Computed values

Compound	Case	Method	Remark	Formation energy [eV per atom]
1T-platinum(IV) selenide	2D slab, 1L nanosheet	MS2	doubtful: it includes the strain energy of another functional's geometry	-0.36